| formula | system | functional | remark | minimum segregation energy over all sites, relative to a substitutional site in bulk NiAl (negative if bound) [eV] |
|---|---|---|---|---|
| Ti_Ni at the Σ3 (112)[11̄0] STGB in CsCl-type NiAl | one solute atom per 0.80 nm² | PBEsol | not checked against measurements | -0.67 |